Simulation summary

With PBEsol, we obtain for Mg5Au3 (Cmmm) (remark: without LO-TO splitting) a highest Γ-point phonon frequency of 338 cm⁻¹.
Calculations on trigonal RbHgScF6 (P312, #149) with DD-r²SCANH+SOC yield a calculated energy band gap of 8.72 eV.